Calculated properties

Calculations on a Zn atom (bonded to 4 O; 3.36 Å from the defect) at interstitial H (charge +1; as a hydroxyl; nearest metals In at 2.6 Å, In at 2.6 Å, Ga at 2.8 Å, Zn at 3.4 Å and In at 3.5 Å) in reduced-density amorphous InGaZnO4 (ρ = 4.75 g cm⁻³) with r2SCAN (remark: not checked against measurements; a learned potential made the glass; without the cell's charged background, about 0.2 eV higher per unit of positive charge; with the core hole its sign may differ) yield an initial-state Zn 1s binding-energy shift (relative to its element's mean in the defect-free film) of -0.02 eV and an initial-state Zn 1s binding-energy shift (relative to the same atom without the defect) of -0.01 eV.